First-principles data

crystal	space group	case	functional	result
rhombohedral Co2CuAl2 intermetallic	R-3m	Pt at the Co position (Pt_Co), 1 in 14	PBEsol	ΔE_sub -1.14 eV
tetragonal Ti5MoCu2 intermetallic	I4/mmm	neutral vacant Mo site (Va_Mo), 32-atom cell, from the pure elements	PBEsol	defect formation enthalpy ΔH_f 2.73 eV